Simulation summary

Crystal & Symmetry & Case & Functional & Remark & Result \\
\hline
Co$_2$NiCu$_3$ & P3m1 & - & DFT-HSE06 & - & density of states within about 0.4 eV of the Fermi level 0.359 states/eV per atom; spin polarisation near the Fermi level -37.86 %; largest spin moment on one atom 2.169 μB \\
In$_3$Se$_2$S$_2$ & R3m & P$_{\mathrm{S}}$ (site 1 of 2), substitution level 1/8 & DFT (LDA) & - & density of states within about 0.4 eV of the Fermi level 0.252 states/eV per atom \\
Ag5In2Sn & Pmmm & neutral Ag vacancy (site 2 of 4), 32-atom cell & DFT (LDA) & doubtful: the k-mesh, or the interpolation on it, may be too coarse & density of states within about 0.4 eV of the Fermi level 0.336 states/eV per atom \\
MnAu$_2$Al & P6$_3$/mmc & Al$_{\mathrm{Mn}}$[0], 32-atom host supercell & DFT-HSE06 & - & density of states within about 0.4 eV of the Fermi level 0.198 states/eV per atom; spin polarisation near the Fermi level 7.81 %; net spin moment of the cell 32.26 μB; largest spin moment on one atom 4.583 μB \\
Be$_{12}$Fe & I4/mmm & - & mTASK & - & density of states within about 0.4 eV of the Fermi level 0.168 states/eV per atom \\
Ca3Mg2Ga4 & C2/m & neutral Ga vacancy (3-fold site), 27-atom cell & DFT-HSE06 & - & density of states within about 0.4 eV of the Fermi level 0.387 states/eV per atom \\
Ag11CuSn3Sb & Pmm2 & neutral Sn vacancy (next to 12 Ag), 32-atom cell & DFT-PBEsol & - & density of states within about 0.4 eV of the Fermi level 0.287 states/eV per atom \\
Ta$_4$SnC$_2$As & P$\bar{6}$m2 & V$_{\mathrm{C}}$[0], 32-atom host supercell & DFT-HSE06 & - & density of states within about 0.4 eV of the Fermi level 0.313 states/eV per atom \\
PuBr3 & Cmcm & neutral Br-on-Pu antisite, 24-atom cell & PBEsol+U & doubtful & density of states within about 0.4 eV of the Fermi level 0.637 states/eV per atom; spin polarisation near the Fermi level 19.72 % \\
Ti3CoS6 & R-3 & neutral Ti vacancy (site 1 of 2), 30-atom cell & DFT (LDA) & - & density of states within about 0.4 eV of the Fermi level 0.512 states/eV per atom \\
SrIr2In2 & Fmmm & - & v2-sregTM & - & density of states within about 0.4 eV of the Fermi level 0.505 states/eV per atom \\
PtCu$_3$ & Pm$\bar{3}$m & Pd$_{\mathrm{Pt}}$, substitution level 1/8 & DFT-PBEsol & - & density of states within about 0.4 eV of the Fermi level 0.501 states/eV per atom \\